| Crystal | Space group | Functional | Remark | Energy of mixing from HfSiO4 and GeSiO4 in the I41/amd structure [meV/atom] |
|---|---|---|---|---|
| HfGeSi₂O₈ | #119 | GGA-PBE | doubtful: the cell and its end members may not have kept one structure | 50.05 |